Computed values

Calculations on a free-standing (100) film of 6 cation layers cut from monoclinic (P21/c) HfO2 (bare) with one-shot HSE06 on r2SCAN+rVV10 orbitals and geometries (remark: not checked against measurements; the k-mesh can miss a band edge) yield a two-surface average ionization energy (IE) of 8.30 eV, an electron affinity averaged over both surfaces of 2.92 eV and a theoretical bandgap energy (counting any surface states) of 5.4 eV.
Calculations on a free-standing (001) slab of polar orthorhombic (Pca21) ZrO₂ with 6 cation layers (polar axis c, with 2 × (O replaced by 2 F) on each face per 27 Å² cell, faces named by its polarization as cut) with HSE06 on r2SCAN+rVV10 geometries (remark: not checked against measurements; the film left that phase as it relaxed, and what it became depends on the search; the k-mesh can miss a band edge) yield an ionization energy (IE) of the surface toward which the polarization points of 8.67 eV, an IP on the negative side of the polarization of 8.67 eV, an Eea (positively polarised face) of 3.09 eV, a depth of the conduction band minimum below the vacuum level of the negative polar face of 3.09 eV and a theoretical bandgap energy (counting any surface states) of 5.6 eV.